First-principles data

α-PbO in P4/nmm | LDA (remark: without LO-TO splitting) | highest zone-center phonon frequency 420 cm⁻¹
ilmenite SnMgO3 | PET-MAD-S 1.6+D3(BJ) (machine-learned potential) | shear modulus (Hill average) 88.92 GPa | Young's modulus (Hill average) 225.7 GPa | elastic constant C11 312.9 GPa | elastic constant C12 131.5 GPa | elastic constant C13 83.53 GPa | elastic constant C33 258.6 GPa
NiSc6Te2 in #189 | MACE-MPA-0 (machine-learned potential) | formation energy -0.69 eV per atom
BaK3Se2Cl in #123 | PBEsol (remark: without LO-TO splitting) | highest zone-center phonon frequency 159 cm⁻¹